Computed values

formula, space group, case, theory, result
Ge3 S3 Sb2 Te3, "Cm, #8", -, r2SCAN meta-GGA, shortest distance from Te to its first shell of neighbours 2.723 Å; longest distance from Te to its first shell of neighbours 3.369 Å
Mn1 S3 Y1, "Pm3̄m, #221", -, DFT (PBEsol), calculated band gap 0.00 eV
ordered In₀.₅Ga₀.₅AlO₃, "R3, #146", -, vdW-DF-cx, calculated band gap 3.25 eV
rock-salt RbH, Fm-3m, +0.75% biaxial strain in the (001) plane, vdW-DF-cx, lowest optical phonon at the zone centre (negative if imaginary) 409.0 cm⁻¹
ordered Zr₀.₅Hf₀.₅O₂, "P2₁/c, #14", uniaxial strain ε = -0.75% along [001], optB88-vdW, calculated band gap 3.65 eV
Nb1 Ru2 Si2 Zr1, "Pm, #6", +2% (010) biaxial strain, DFT (PBEsol), calculated band gap 0.00 eV
GeSiO4, Cc, +0.8% biaxial strain in the (001) plane, revPBE, electron effective mass 0.77 m_e
Pt1 S4 Sn1, -, sheet, HSE06@PBE, electron affinity 4.65 eV